| Crystal | Case | Method | Remark | Result |
|---|---|---|---|---|
| amorphous In-Ga oxide (In:Ga = 1:5) | Ga atom (bonded to 4 O at 1.83 to 1.97 Å), defect-free, quenched sample 2 | r2SCAN with semicore states | such values missed their lab check; a learned potential made the glass | ⁷¹Ga quadrupolar coupling constant C_Q 19.9 MHz |
| amorphous InGaZnO4 cooled from the melt at 270 K/ps | Ga atom (bonded to 4 O; 3.09 Å from the defect) at interstitial H (charge -1; as a hydroxyl; nearest metals Zn at 2.5 Å, In at 2.7 Å, Ga at 2.9 Å, In at 3.0 Å and In at 3.0 Å) | HSE06 on r2SCAN geometries | such values missed their lab check; a learned potential made the glass; it may ionize in a larger cell; metals trap two of the electrons, and in HSE06 such forms are almost never as stable as charge +1 | ⁷¹Ga quadrupolar coupling constant C_Q -19.2 MHz |
| glassy Ga2O3 | Ga atom (neighbours O at 1.82, 1.84, 1.89 and 2.02 Å; nearest metal Ga at 2.77 Å; 2.45 Å from the defect) at an O vacancy (charge +2; the missing O was bonded to 3 Ga; nearest metals Ga at 2.4 Å, Ga at 2.4 Å, Ga at 3.0 Å, Ga at 3.2 Å and Ga at 3.5 Å) | r²SCAN | such values missed their lab check; a learned potential made the glass; includes a lasting rearrangement of the glass | ⁷¹Ga quadrupolar coupling constant C_Q 48.7 MHz; EFG asymmetry parameter η 0.49 |
| amorphous oxide with a metal composition of In:Ga:Zn = 2:2:1 | Ga atom (bonded to 5 O at 1.87 to 2.08 Å), defect-free, quenched sample 5 | r²SCAN | such values missed their lab check; a learned potential made the glass | ⁷¹Ga quadrupolar coupling constant C_Q -25.8 MHz; EFG asymmetry parameter η 0.18 |